Calculated properties

ordered GaP0.4As0.4Sb0.2 (C2), (100) face, 8.9-Å-thick slab; PBEsol; surface energy: 0.96 J m-2
Sc4GeO8 (C2/m), (100) surface, 5.0 Å film; HSEsol (remark: doubtful: it includes the strain energy of another functional's geometry); surface energy: 1.15 J m-2
HfZrO4 (I41/amd), (110) surface, 3.6 Å film; r2SCAN; surface energy: 1.09 J m-2
Cd2 Mg1 Se3 (P-3m1), (10-10) face, 10.3-Å-thick slab; HSE06; surface energy: 0.67 J m-2
Sc1 Si1 (Pnma), (001) face, 5.3-Å-thick slab; WC (remark: doubtful: it includes the strain energy of another functional's geometry); surface energy: 1.89 J m-2
Ag1 Sc4 Zn1 (P4/mmm), (110) face, 4.6-Å-thick slab; HSEsol (remark: doubtful: it includes the strain energy of another functional's geometry); surface energy: 1.16 J m-2
Ag1 Bi6 Pt1 (R-3), (11-20) face, 7.0-Å-thick slab; HSE06 (remark: doubtful: it includes the strain energy of another functional's geometry); surface energy: 0.30 J m-2
Bi1 In5 (R32), (10-10) face, 9.9-Å-thick slab; r2SCAN (remark: doubtful: the cells may differ in a second way, such as a distortion that only some of them made, so their differences needn't come from the stated change); surface energy: 0.26 J m-2
Ca2 Cd1 O3 (Immm), (001) face, 20.0-Å-thick slab; PBEsol; surface energy: 1.52 J m-2
Rh5Pd (P4/mmm), (110) surface, 5.7 Å film; PBEsol; surface energy: 2.61 J m-2
La1 Zn4 (Cmcm), (110) face, 5.3-Å-thick slab; PBEsol; surface energy: 1.05 J m-2
Cr1 Ni1 P2 Sr1 (I-4m2), (100) face, 3.8-Å-thick slab; optB86b-vdW+SOC (remark: doubtful: it includes the strain energy of another functional's geometry); surface energy: 1.39 J m-2
ordered SrAuP0.5As0.5 (P-6m2), (11-20) face, 11.0-Å-thick slab; r2SCAN; surface energy: 0.84 J m-2
Co5 Cu2 (R-3m), (11-20) face, 3.7-Å-thick slab; LDA (remark: doubtful: it includes the strain energy of another functional's geometry); surface energy: 3.14 J m-2
Ag1 Te8 V4 (F-43m), (001) face, 10.9-Å-thick slab; r2SCAN; surface energy: 0.31 J m-2
Pt1 Ru6 (C2/m), (100) face, 13.3-Å-thick slab; r2SCAN (remark: doubtful: it includes the strain energy of another functional's geometry); surface energy: 2.82 J m-2